We ran r2SCAN on an O atom (bonded to 1 Ga and 3 Zn; 2.78 Å from the defect) at an O vacancy (charge 0; the missing O was bonded to 2 In and 1 Ga; nearest metals In at 1.5 Å, Ga at 1.7 Å, In at 2.5 Å, Zn at 3.2 Å and In at 3.5 Å) in a-InGaZnO₄ at a low density of 5.53 g/cm³ (remark: not checked against measurements; a learned potential made the glass; with the core hole its sign may differ) and found that its O 1s binding energy shift without final-state effects, relative to the O average in the defect-free film is 0.10 eV and its initial-state O 1s core-level binding energy shift relative to the same atom in the defect-free structure is -0.06 eV.

We ran r2SCAN-D4//ωB97X-D3(BJ) on the gas-phase dissociative ionization e⁻ + Zr(iPr)(OMe)3 → Zr(iPr)(OMe)2 + OCH3⁺ (rearranged) + 2 e⁻ (remark: not checked against measurements) and found that its Eth (thermochemical, 0 K) is 12.23 eV.

When an O atom (bonded to 1 In, 1 Ga and 2 Zn at 1.85 to 2.22 Å) in amorphous In-Ga-Zn-O (In:Ga:Zn = 2:1:3) (defect-free, quenched sample 2) is calculated with LAK on r2SCAN geometries (remark: such values missed their lab check; a learned potential made the glass), the ¹⁷O C_Q is 2.08 MHz.

We ran PBEsol (partly with r2SCAN force constants) + T-matrix and Boltzmann transport on substitutional S in diamond cubic silicon (space group Fd3̄m) (charge +2, no free-carrier scattering, 1e20 defects/cm³) (remark: the same calculation in r2SCAN missed its lab check on dopants that give free carriers; from a small supercell, whose images affect the defect strongly) and found that its κ_lat at 300 K with the defects modeled as pure mass disorder is 130 W/m·K and its κL (300 K, defect IFC perturbation only) is 107 W/m·K.

We ran ωB97M-V//r2SCAN+rVV10 on the reaction O-H* + Ru(EtCp)2 → O-Ru(EtCp)* + EtCpH (Ru(EtCp)2 = bis(ethylcyclopentadienyl)ruthenium) at a full inhibitor layer of hexamethyldisilazane (bound by SiMe3(NHSiMe3) + H* → SiC3H9* + SiC3H11N; 2.8 per nm²) on amorphous SiO2 with 4.1 OH per nm² (1.45 nm² cell) (remark: not checked against measurements; from a constrained structure, not a true saddle; one patch of a glass that a learned potential made; the slab has a lower form) and found that its transition-state level, with the zero of energy at the separated reactants is 5.08 eV and its activation energy from the adsorbed state is 5.83 eV.

We ran r2SCAN+rVV10//rev-vdW-DF2 on C₂H₅ adlayer on Al-terminated RuAl(100) (1.07 nm² cell) (remark: not checked against measurements) and found that its average formation energy per adsorbate at a coverage of 8.4 nm⁻², relative to gas-phase CH₄ and H₂ is 1.51 eV and its average formation energy per adsorbate at a coverage of 9.3 nm⁻², relative to gas-phase CH₄ and H₂ is 1.75 eV.

When Bᵢ diffusion in nickel monoaluminide (NiAl) (space group Pm3̄m) (at the highest saddle for diffusion in three dimensions, B next to 4 Ni and 2 Al) is calculated with r2SCAN (remark: rough, from a coarse k-mesh), the trace of the relaxation volume tensor is 12.7 Å³.

When the reaction RhCl(PF3)* → RhCl* + PF3* on Al/Rh-terminated RhAl(110) is calculated with rev-vdW-DF2, the breaking Rh-P bond distance at the TS is 3.08 Å, the ν‡ (magnitude of the imaginary frequency, fixed slab) is 15 1/cm, the net Bader charge of the adsorbate at the transition state is -1.22 e and the change in forward activation energy on including zero-point energy is -0.01 eV.